formula & system & functional & remark & result \\
\hline
Si3Ge (P-4m2) with Pb on 1.04% of the Si sites (3.8×10²⁰ cm⁻³) & ordered alloy, periodic array of neutral dopants, site beside 2 Si and 2 Ge, at the undoped r2SCAN lattice, site symmetry mm2, no spin-orbit coupling & TASK on r²SCAN geometries & not checked against measurements; another form is close in energy, and other methods may prefer it & zone-folding-corrected conduction-band group velocity relative to the undoped band's, at the Fermi level that one electron per dopant would give 0.99; unfolded CB spectral weight at E_F assuming 1 e⁻ per dopant 98 %; Pb character of the conduction band at the Fermi level corresponding to one electron per dopant 0.7 %; percentage contribution of the replaced atom to the undoped conduction band, at the level it would fill to if each dopant gave one electron 0.7 % \\
Ge (Fd-3m) doped with 0.781 at.% substitutional Zn (3.4×10²⁰ cm⁻³) & periodic array of neutral dopants, at the undoped r2SCAN lattice, no spin-orbit coupling, conduction band edge taken at L & TASK on r²SCAN geometries & not checked against measurements; the mass is rough, as the band is strongly mixed & doped-to-undoped band velocity ratio at the Fermi surface, corrected for supercell band folding 0.94 \\